DFT results

Within hybrid DFT (HSE06), indium(II) selenide (Pnnm, orthorhombic) is found to have a theoretical band gap of 1.6 eV. In the lab, InSe (phase not stated) shows a band gap of 1.2 eV.

LiYZnAs2 (P3m1, trigonal) was studied in r2SCAN+rVV10, where its formation energy equals -1.1 eV per atom.

Within DFT (r2SCAN), Pb2Th5O11F2 (Imm2, orthorhombic) is found to have a theoretical least direct gap of 2.99 eV.

Within an independent-particle absorption spectrum (r2SCAN, shifted to G0W0's gap), Ba2ZnAs2 (Ibam, orthorhombic) (gap: G0W0, wavelength: 589, thickness: 500) is found to have a theoretical height of the onset of absorption above the band gap of 0.20 eV, a refractive index at 589 nm of 3.54 and a birefringence at 589 nm of 0.399.

Sr4Be3Si3F2 (R3m, rhombohedral) was studied in DFT (r2SCAN), where its magnetic moment equals 0.0 μB per atom.

Within r2SCAN+rVV10, ordered Cd0.75Zn0.25Se (I-42m, tetragonal) is found to have a density of 5.57 g/cm³, an energy above competing phases of 5 meV/atom and a cohesive energy of 2.81 eV/atom.

Within vdW-DF-cx, SbAsP2Se6 (Cm) is found to have a theoretical excess of a free layer's least direct gap over its band gap of 0.30 eV, a depth of a free layer's highest filled level below the vacuum's of 4.86 eV, a step in the vacuum level across a free layer of 0.14 eV, a theoretical excess of a free layer's band gap over the crystal's of 0.38 eV and a net moment of a free layer of 0 μB per nm².

Be3TaN3 (P-6m2) was studied in DFT-PBE, where its magnetic moment equals 0.0 μB per atom.